| crystal | space group | system | theory | remark | result |
|---|---|---|---|---|---|
| monoclinic HfO2 | P21/c | S on O's site next to Sc on Hf's site, charge 0, spin 1/2, on the O site with 3 Hf at a mean 2.08 Å, about C1 symmetry, nucleus: Hf with 6 O at 2.07 to 2.19 Å and 1 S at 2.44 Å, 2.44 Å from the atom with the most spin | r2SCAN on HSE06 geometries | this charge is never the stable one; the isotropic part lacks core polarization | ¹⁷⁷Hf isotropic hyperfine parameter a<sub>iso</sub> -17.7 MHz; ¹⁷⁷Hf dipolar HFC A<sub>dip</sub> (A∥ = A<sub>iso</sub> + 2A_dip) -0.83 MHz |
| Pd monomer on bare NiAl(110) | - | - | transition-state theory on r2SCAN+rVV10 | this method missed its lab check on barriers | surface-diffusion hop rate per path, lowest-barrier direction, 25 °C 1.1e+06 s⁻¹; surface-diffusion hop rate per path, lowest-barrier direction, 100 °C 2e+07 s⁻¹; surface-diffusion hop rate per path, lowest-barrier direction, 250 °C 5.5e+08 s⁻¹; surface-diffusion hop rate per path, lowest-barrier direction, 400 °C 3.5e+09 s⁻¹ |
| MgZnO<sub>2</sub> (Pmc21) with Ta replacing 6.25% of the Zn atoms, i.e. 1.3×10²¹ Ta atoms per cm³ | - | ordered alloy, periodic array of neutral dopants, at the undoped r2SCAN lattice, site symmetry m, no spin-orbit coupling | TASK on r2SCAN geometries | not checked against measurements; another form is close in energy, and other methods may prefer it; the band is ill-defined, so it's taken as rigid; dopant states pin the Fermi level, so the carrier count is an estimate | Fermi level position with respect to the conduction band edge (E<sub>F</sub> − E<sub>c</sub>) 0.602 eV |
| short-circuited Ru/wz-AlN/Ru heterostructure with all layers (0001)-oriented | - | 8 cation planes thick, hcp Ru strained to fit the film, abrupt single-domain model, with 1/3 N removed for each outermost cation at its top interface, polarized away from the top interface | PBEsol on r2SCAN+rVV10 geometries | not checked against measurements; includes any change in the interface's reconstruction | energy change from the stoichiometric interface (relative to N2 at 0 K, uncorrected) 2.55 eV per N removed |
| monolayer penta-PdSe<sub>2</sub> (free-standing) containing As_Se | - | - | HSE | such values missed their lab check | transition level ε(-1/0) measured from the VBM 1.39 eV; transition level ε(-1/0) measured down from the CBM 0.82 eV; absolute (0/-1) transition level (vacuum level = 0) -4.58 eV |
| a-InGaZnO (In:Ga:Zn = 2:3:1) | - | In atom (bonded to 6 O; 2.58 Å from the defect) at an O vacancy (charge +2; the missing O was bonded to 1 In and 2 Ga; nearest metals Ga at 2.3 Å, Ga at 2.4 Å, In at 2.6 Å, Zn at 2.8 Å and Ga at 3.1 Å) | r²SCAN | not checked against measurements; a learned potential made the glass; includes a lasting rearrangement of the glass; without the cell's charged background, about 0.2 eV higher per unit of positive charge; with the core hole its sign may differ | In 1s XPS binding energy shift (initial-state approximation) referenced to the mean of all In sites in the defect-free film 0.23 eV; defect-induced initial-state shift in the In 1s binding energy of the same atom 0.21 eV |
| aqueous oxidation of the Si-H bond of SiH2(CH3)-H (a cluster model of hydrogen-rich SiC or SiCO) by HO2⁻ | - | 3 further explicit waters, etchant at 1 mol/L, multistep oxidation | LC-ωPBE-D3(BJ)/SMD//B3LYP-D4 | this method missed its lab check | ΔG of the reactant complex vs. separated reactants (25 °C) 18.0 kJ/mol; relative Gibbs energy of TS1 (Si-O formation, 25 °C, separated reactants taken as zero) 43.2 kJ/mol; Gibbs energy of the addition intermediate at 25 °C measured from the isolated reactants 35.8 kJ/mol; Gibbs free energy change from the separate reactants to transition state 2 (O–H bond formation, Si–H and O–O bond rupture, H transfer) at 25 °C 108.7 kJ/mol; product-complex free energy at 25 °C, referenced to the free reactants -425.5 kJ/mol |
| dimerized (100) face of Si<sub>0.5</sub>Ge<sub>0.5</sub>, each dimer carrying OH on its silicon atom and H on its germanium atom, with the OH groups zigzagging from side to side along the row | - | surface Si atom (bonded to O, Si and Ge, and to Cl of the adsorbate; 1.5 Å below the adsorbate-free surface's top heavy atom) beside reacted Cl2 (split into Cl (on Ge) and Cl (on Si)), coverage 0.82 per nm² | r2SCAN+rVV10 | one random arrangement of the alloy; other products may be lower | bonded Si–O distance 1.65 angstrom; bond length d(Si-Si) 2.35 angstrom; bonded Si–Ge distance 2.38 angstrom; surface–adsorbate Si–Cl bond length 2.08 angstrom |
| hydroxylated α-Al<sub>2</sub>O<sub>3</sub>(0001) slab with 15.3 bridging OH per nm² of surface | - | ordered monolayer of the aminosilane C15H33NSi (O-H* + R-SiMe2(NMe2) → O-SiMe2R* + HNMe2, R = undec-10-enyl) | optB88-vdW on rev-vdW-DF2 geometries | not checked against measurements; a small difference, which magnifies errors | reaction energy per additional molecule as coverage goes from 2.04 to 2.56 nm⁻² (negative if favourable) -1.1 eV; reaction energy per additional molecule as coverage goes from 2.56 to 3.41 nm⁻² (negative if favourable) 2.1 eV |
| amorphous In-Ga-Zn oxide (In:Ga:Zn = 2:1:2) | - | Zn atom (bonded to 4 O; 3.78 Å from the defect) at interstitial H (charge -1; as a hydroxyl; nearest metals Zn at 2.4 Å, In at 2.5 Å, Zn at 2.6 Å, Zn at 3.0 Å and In at 3.0 Å) | LAK on r2SCAN geometries | such values missed their lab check; a learned potential made the glass; it may ionize in a larger cell; metals trap two of the electrons, and in HSE06 such forms are almost never as stable as charge +1; includes a lasting rearrangement of the glass | ⁶⁷Zn C_Q -20.1 MHz |
| Pt_2 cluster on the clean RuAl(110) surface | - | lowest flat-lying form | GGA-PBEsol | - | minimum Pt-Pt interatomic distance in the cluster 2.74 angstrom; nearest-neighbor distance to a surface Al atom 2.36 angstrom; total Bader charge of the cluster -1.70 e; net spin magnetization of the cluster by Hirshfeld partitioning 0.0 Bohr magnetons; adhesion energy relative to the free cluster frozen in its supported geometry (positive = bound) 9.20 eV |
| ruthenium monosilicide | No. 221 | vacancy-mediated tin diffusion, starting from Sn on Ru's site and a vacancy of Ru, whose lowest pair has Sn moved to Si's site | r²SCAN | - | q<sub>Bader</sub>(Sn) at the transition state 0.54 e; μ(Sn) at the transition state 0 Bohr magnetons; relaxation volume at the saddle point 15.5 Å3; d<sub>min</sub>(Sn-Si) at the TS 2.66 angstrom; d<sub>min</sub>(Sn-Ru) at the TS 2.66 angstrom |
| diffusion of the interstitial Cl along the Σ7 (21-30) twin boundary in WC-type TaN | - | - | RPBE | not checked against measurements; a path might leave an antisite behind | migration activation energy E<sub>a</sub>,m parallel to [4-510] 6.43 eV |
| diamond-cubic Ge | Fd-3m | Al on Ge's site next to Al on Ge's site, net spin 1 μB at charge -1 and 0 μB at charge -2 | HISS | the pair isn't bound at some charges; this method missed its lab check | transition level ε(-2/-1) measured from the VBM 0.50 eV; transition level ε(-2/-1) measured down from the CBM 0.56 eV |
| vapor-phase ligand-exchange reaction of Ta(N(CH<sub>3</sub>)<sub>2</sub>)5 with SiH<sub>2</sub>Cl<sub>2</sub> to Ta(N(CH<sub>3</sub>)<sub>2</sub>)4Cl + SiH<sub>2</sub>ClN(CH<sub>3</sub>)<sub>2</sub> | - | - | PBE0-D3(BJ)//ωB97X-D3(BJ) | not checked against measurements | 298 K reaction enthalpy -79.2 kJ/mol |
| interstitial H in non-crystalline In-W oxide of metal ratio In:W = 14:1 | - | charge +1, as a hydroxyl whose O is bonded to In at 2.18 Å, In at 2.38 Å, In at 2.40 Å, In at 2.63 Å, with the next O 1.97 Å from H | r²SCAN | a learned potential made the glass; this method's wavenumbers just missed their lab check | harmonic O–H bond-stretching wavenumber 3569 cm-1; d_O-H 0.973 angstrom; Bader atomic charge of H 0.59 e |
| stack of 6 WSe<sub>2</sub> monolayers in AbA BcB CaC BcB CaC BcB order | - | sites lettered from the bottom, anions in capitals | r2SCAN+rVV10 | not checked against measurements | wavefunction weight on layer 5 from the bottom at the conduction band edge E<sub>c</sub> 13 %; wavefunction weight on layer 6 from the bottom at the conduction band edge E<sub>c</sub> 5 % |
| amorphous indium-zinc oxide (1:2 In:Zn) | - | O atom (neighbours Zn at 1.93 Å (which has 4 O), Zn at 2.01 Å (5 O), Zn at 2.10 Å (4 O), In at 2.14 Å (5 O); 2.03 Å from the defect) at an O vacancy (charge +2; the missing O was bonded to 2 In and 2 Zn; nearest metals In at 2.4 Å, In at 2.4 Å, Zn at 2.5 Å, Zn at 2.5 Å and Zn at 2.8 Å) | LAK with a full core hole on r2SCAN geometries | such values missed their lab check; a learned potential made the glass; includes a lasting rearrangement of the glass | O K-edge XANES onset shift (same atom, with defect minus without) 0.19 eV; centre-of-gravity shift of the O K-edge absorption spectrum with respect to the same atom in the defect-free cell -0.53 eV |
| Si dangling bond (three C back bonds) near the interface of SiO<sub>2</sub> with the polar faces of 4H-SiC | - | 0.8 Å into the 4H-SiC from interface 1, the Si face, (0001), of 4H-SiC against SiO2, total charge 0, reaction: Si• + HCl → Si-Cl + H | LC-ωPBE | one path at one site in one model; an end point may not be fully relaxed; not checked against measurements | ΔE of reaction, isolated reactants to isolated products 1.55 eV |
| supported Co cluster (4 atoms) on clean TiO<sub>2</sub>(110) in the rutile structure | - | unreacted with the surface | r2SCAN+rVV10 | this method missed its lab check; depends on the slab's thickness | energy difference between heaped or upright and flat-lying structures (former minus latter) 0.35 eV |
| polar orthorhombic (Pca21) Hf<sub>0.5</sub>Zr<sub>0.5</sub>O<sub>2</sub> with Ba on 3.12% of the cation sites and compensating vacancies on 1.56% of the O sites | - | (001) film at +3% biaxial strain, one quasi-random Zr16Hf15BaO63 cell, uniform polarization reversal with oxygen crossing the cation planes, through Pbcm | GGA-PBEsol | the same calculation in r2SCAN+rVV10 missed its lab check; real films switch at far lower fields | intrinsic coercive field from the maximum slope of the switching path, forward 15.5 MV/cm; backward intrinsic coercive field (maximum-slope estimate from the switching path) 15.5 MV/cm |
| As<sub>2</sub>Se<sub>3</sub> (amorphous) | - | reaction As-As + HCl → As-Cl + H-As of one molecule with one As-As bond, at one 2.55 Å bond picked for a low transition state, with the attacked As bonded to 2 Se and 1 As, and the leaving As to 1 Se and 2 As at angles of 85° and 101° to the bond | PBE0-D3(BJ) on r2SCAN+rVV10 geometries | the same calculation in r2SCAN+rVV10 missed its lab check on reaction energies; a learned potential made the glass | energy of reaction from the separated gas molecule and glass, negative when energetically favored -0.05 eV |
| 4H-silicon carbide | - | defect pair of the oxygen interstitial and silicon-site scandium (O<sub>i</sub>–Sc<sub>Si</sub>), 4H polytype, charge +1, spin 1, on the quasi-cubic site of Si, about C1 symmetry, nucleus: O with 1 C at 1.37 Å, 1 Si at 1.68 Å and 1 Sc at 2.03 Å, part of the defect, 1.37 Å from the atom with the most spin | r2SCAN on HSE06 geometries | the ground state is unsure | ¹⁷O quadrupole coupling constant 8.44 MHz; net spin within the atom's Voronoi cell 0.090 electrons |
| intermediate of the gas-phase ligand exchange Ni(Me-amd)2 + SiH2Cl2 → Ni(Me-amd)Cl + SiH2ClN(C(CH3)(NCH3))(CH3) | - | singlet, with both the old and the new bonds; Me-amd: N,N'-dimethylacetamidinate | ωB97X-D3(BJ) | spin-contaminated | molar entropy at 298 K and 1 bar referenced to the isolated reactants -196.9 J/(mol K); Ni–Si bond length (additional bond between the reactants) 2.55 angstrom; Mayer bond index of the additional Ni–Si bond joining the two reactants 0.29; Ni–H bond length (additional bond between the reactants) 1.64 angstrom; Mayer bond index of the additional Ni–H bond joining the two reactants 0.35; q<sub>Hirshfeld</sub> (first reactant fragment) 0.30 e |
| amorphous indium-zinc oxide (2:1 In:Zn) | - | In atom (bonded to 6 O; 3.87 Å from the defect) at an O vacancy holding one H (charge -1; as H on metal; the missing O was bonded to 3 In; nearest metals In at 1.7 Å, In at 1.9 Å, In at 2.2 Å, In at 3.3 Å and In at 3.7 Å) | LAK on r2SCAN geometries | such values missed their lab check, which had only other elements; a learned potential made the glass; it may ionize in a larger cell; metals trap two of the electrons, and in HSE06 such forms are almost never as stable as charge +1 | ¹¹⁵In NQCC (C_Q) -305 MHz |
| cubic Y2O3 | Ia-3 | Ca on Y's site, charge 0, spin 1/2, on the Y site with 6 O at a mean 2.28 Å, about C1 symmetry, nucleus: O with 4 Y at 2.27 to 2.35 Å, 2.82 Å from the atom with the most spin | HSE | a lower, rearranged state exists | isotropic part of the ¹⁷O hyperfine tensor -9.06 MHz; axial component of the ¹⁷O hyperfine tensor, (A∥ − A<sub>iso</sub>)/2 -12.5 MHz; ¹⁷O quadrupole coupling constant -1.76 MHz; EFG asymmetry parameter η 0.21; net spin within the atom's Voronoi cell 0.073 electrons; atomic s spin population ρ<sub>s</sub> (PAW sphere) 0.002 electrons |
| amorphous indium-gallium oxide (1:1 In:Ga) | - | In atom (bonded to 6 O; 3.52 Å from the defect) at an O vacancy with one H 2.5 Å away (charge -1; as H on metal; the missing O was bonded to 3 In; the metals nearest to the vacant site are In at 1.6 Å, In at 1.9 Å, In at 2.2 Å, Ga at 3.2 Å and In at 3.5 Å) | HSE06 on r2SCAN geometries | such values missed their lab check, which had only other elements; a learned potential made the glass; metals trap two of the electrons, and in HSE06 such forms are almost never as stable as charge +1 | ¹¹⁵In NQCC (C_Q) -391 MHz |
| CH<sub>3</sub> on Ru(0001) with 1.9 preadsorbed MeCp ligands per nm² | - | 1.59 nm² cell | optB88-vdW//rev-vdW-DF2 | the same calculation in rev-vdW-DF2 missed its lab check on clean surfaces; the clean surface's cell may differ in width | E<sub>ads</sub> − E<sub>ads</sub>(clean surface), positive if weaker 0.13 eV |
| ZrC | Fm-3m | Nb migration by the vacancy mechanism, on Zr's site, paired with a vacancy of Zr | r²SCAN | not checked against measurements | impurity–vacancy binding energy (positive if attractive) 0.25 eV |
| niobium trialuminide | No. 139 | aluminum-site silicon (Si<sub>Al</sub>), the lowest of the inequivalent sites | RPBE on r2SCAN geometries | not checked against measurements | solution energy of Si relative to bulk Si and bulk Al 0.25 eV |
| palladium silicide | No. 189 | vacancy-mediated iridium diffusion, on Pd's site, paired with a vacancy of Pd | optB86b-vdW on r2SCAN geometries | not checked against measurements; activation energies built on it missed their lab check | energy barrier for migration parallel to [001] 1.43 eV; upper bound on the 3D migration barrier 1.78 eV; energy of the highest solute–vacancy exchange transition state above the lowest-energy solute–vacancy pair 1.43 eV |
| an O vacancy with added S near the interface of amorphous HfO2 on amorphous In2O3 | - | 6.5 Å into the amorphous In2O3 from interface 1 | HSE | one site in one model; a lower structure may be missing; not checked against measurements | energy released on binding a free S atom, with the defect in charge state +2 both before and after 2.64 eV; binding energy of S relative to a free S atom (positive if bound), Fermi level at midgap of amorphous In<sub>2</sub>O<sub>3</sub> 2.64 eV; sulfur binding energy (positive when bound, relative to the free atom) for E<sub>F</sub> at the bottom of the conduction band of amorphous In<sub>2</sub>O<sub>3</sub> 3.78 eV |